* gaseous FeF2(CO)⁻, quartet, anion of: carbonyldifluoroiron: ωB97X-D3(BJ) Fe-F distance (center to ligand) 1.896 Å, Fe-C distance 1.798 Å, C-Fe-F angle 122 degrees, F-Fe-F angle 117 degrees
* gaseous FeF2: PBE0-D3(BJ) Fe-F distance (centre to ligand) 1.748 Å, intrinsic atomic orbital charge on the central Fe 1.40 e, Bader charge on the central Fe 1.44 e
* gaseous FeF3: PBE0-D3(BJ) Fe-F distance (centre to ligand) 1.749 Å, intrinsic atomic orbital charge on the central Fe 1.94 e, Bader charge on the central Fe 1.98 e
* gaseous FeF⁺, quintet, cation of: iron monofluoride: ωB97X-D3(BJ) Fe-F distance 1.696 Å